DFT results

Formula & Space group & Case & Theory & Remark & Result \\
\hline
MnFeTiO$_{5}$ & Cm & - & HSE06 hybrid DFT & - & calculated smallest direct gap 2.385 eV; max. atomic spin moment m$_{s}$ 3.911 μB \\
Mg3Ir & P63/mmc & +4.5% biaxial strain in the (0001) plane & PET-OMat-S (machine-learned potential) & - & energy difference ΔE with respect to the unstrained lattice 36.31 meV atom⁻¹; average in-plane stress (σ$_{xx}$ + σ$_{yy}$)/2 (tensile > 0) 6.549 GPa \\
YScAl$_{2}$N$_{4}$ & R$\bar{3}$m & - & DFT (PBEsol) & - & ΔH$_{f}$ -1.52 eV atom⁻¹ \\
PtNiTe$_{2}$ & P$\bar{3}$m1 & +1.5% strain along [1$\bar{1}$00], no Poisson relaxation & DFT-LDA & - & DOS near E$_{F}$ (about ±0.2 eV) 0.657 states/eV per atom \\
LiAlPI & P6$_{3}$mc & -1% (0001) biaxial strain & DFT (PBEsol) & doubtful & DOS near E$_{F}$ (about ±0.2 eV) 0.156 states/eV per atom \\
SnGe$_{5}$N$_{8}$ & Pm & -1.2% (001) biaxial strain & DFT (PBEsol) & doubtful & hole conductivity effective mass (directional harmonic mean) 2.992 mₑ \\
SiGe & R-3m & - & GFN1-xTB (tight binding) & - & elastic constant C$_{44}$ 34.75 GPa; isotropic Poisson ratio (VRH) 0.281; theoretical Vickers hardness (H$_{v}$, empirical model) 5.901 GPa; aggregate compressional wave velocity V$_{P}$ 5.966 km/s; isotropic aggregate V$_{S}$ 3.291 km/s; Debye temperature (elastic) 383.0 K \\
CuCNSe & R3m & - & r2SCAN meta-GGA & - & hole conductivity effective mass (directional harmonic mean) 0.508 mₑ \\